Compound  Space group  Case  Theory  a [Å]  Lattice parameter c [Å]  ρ [g/cm³]  Nearest-neighbor distance averaged over all atoms [Å]  Shortest Sn–X distance (X in the first shell) [Å]  Maximum first-shell Sn–neighbour separation r_max [Å]  lab value
Li2Se4SnZn  I-4  ε_biax = -1% in the (001) plane  DFT (PBE)  5.924  11.54  4.213  2.512  2.572  2.572  unstrained Li2Se4SnZn (monoclinic, Pc): density 4.362 g/cm³ (calculated from X-ray cell)